First-principles data

Calculations on tetragonal LaTaO4 (P-4m2) with GW (G0W0@PBE) yield a calculated smallest direct gap of 3.823 eV.
Calculations on CsCl-type ZrRu (-2.4% biaxial strain in the (001) plane) with PBEsol yield a density of states within about 0.2 eV of the Fermi level of 0.352 states/eV per atom, a mean Fermi velocity of 6.708 10⁵ m/s, an energy relative to the unstrained cell of 24.02 meV/atom and a mean in-plane stress, positive in tension of -9.892 GPa.
With AM05, we obtain for monoclinic Ge7Si5 (Cm) a volume of 21.9 Å³/atom.
Calculations on cubic BaSnO3 (Pm-3m) with PBEsol (remark: without LO-TO splitting) yield a highest zone-center phonon frequency of 611 cm-1. Measurements on it find a highest zone-centre phonon of 723 cm⁻¹ (cubic perovskite, single crystal, LO3 mode, flux-grown, far-IR spectroscopy).
With r2SCAN, we obtain for orthorhombic YCrO3 (remark: not the ground state; doubtful: it includes the strain energy of another functional's geometry) a formation energy of -3.21 eV/atom.
With HSE06@PBE, we obtain for monoclinic ordered LiTa0.5Nb0.5O3 (C2) (+0.5% uniaxial strain along [010]) a calculated band gap of 5.77 eV.
Calculations on trigonal H2CdO2 (P-3m1) with r2SCAN+D4 yield a shear modulus (Hill average) of 26.59 GPa, a Young's modulus (Hill average) of 68.77 GPa, an elastic constant C11 of 122.8 GPa, an elastic constant C12 of 59.65 GPa and an elastic constant C13 of 28.16 GPa.
Calculations on orthorhombic ordered Ga0.5Al0.5P0.75As0.25 (Amm2) with PBEsol yield a lowest optical phonon at the zone centre (negative if imaginary) of 65.92 cm⁻¹, a mean electronic relative permittivity of 9.908 and a long-wavelength refractive index (mean over directions) of 3.148.